| Compound | Space group | System | Functional | Remark | Result |
|---|---|---|---|---|---|
| interstitial-type O defect near the boundary of a SiO2 layer on Si3N4 | - | located 5.8 Å inside the amorphous SiO2 layer from interface 1, coordinated by 1 O + 1 Si at charge 0 and by 2 Si at charge -2 | r²SCAN | one site in one model; the defect moves or rebonds away from this site; its depth differs with its charge; the same calculation in HSE06 missed its lab check | effective correlation energy U (charge -1) -1.64 eV |
| the aqueous cleavage of the Si-C bond of SiF3-C2H5 (a cluster model of a low-k film, as made or after a plasma) by acid hydrolysis with H3O⁺ | - | 3 further explicit waters, etchant at 1 mol/L, associative path | LC-ωPBE-D3(BJ)/SMD//B3LYP-D4 | this method missed its lab check; the change with temperature is unreliable; probably too high, as the hydronium must stay beside the bond | log10 of the Eyring rate per bond in s⁻¹ (80 °C, 1 mol/L of etchant) -15.5; log10 of the Eyring rate per bond in s⁻¹ (160 °C, 1 mol/L of etchant) -12.3 |
| dimerized Ge(100) (2×1) fully covered by SH/H pairs, one per dimer, with the SH groups in line along one side of the row | - | C atom (in C2H5Zn; bonded to 2 H, C and Zn) of the adsorbed product of the step S-H* + ZnEt2 → S-ZnEt* + C2H6, surface coverage 0.78 nm⁻² | r2SCAN+rVV10 | the product may have lower forms | bond length C-H 1.10 Å; bond length C-C 1.53 Å; bond length C-Zn 1.95 Å; height above the adsorbate-free surface's top heavy atom 1.7 Å |
| WN | Pm-3m | Ar trapped at a vacancy of N, Ar next to 4 W and 8 N | r²SCAN | - | vibrational energy ħω of Ar in the fixed host (lowest of three modes) 12 meV; vibrational energy ħω of Ar in the fixed host (middle of three modes) 45 meV; vibrational energy ħω of Ar in the fixed host (highest of three modes) 45 meV |